Simulation summary

At the HSE06 level, the ZnInNO (010) surface [Pmc2₁] (11.6 Å film) shows a calculated smallest direct gap of 1.330 eV.
At the LDA level, the Ba₂SbSnP (010) surface [P2₁/m] (9.2 Å film) shows a calculated smallest direct gap of 0.929 eV.
At the HSE06 level, BaAgBiTe₃ [P2₁/m] shows a calculated smallest direct gap of 1.340 eV.
At the r2SCAN+D3(BJ)-ATM level, Sc₄GeO₈ [C2/m] shows a calculated smallest direct gap of 4.210 eV.